Calculated properties

Pb3CdS4 (R-3m, #166) by PBE0 => theoretical energy gap 1.59 eV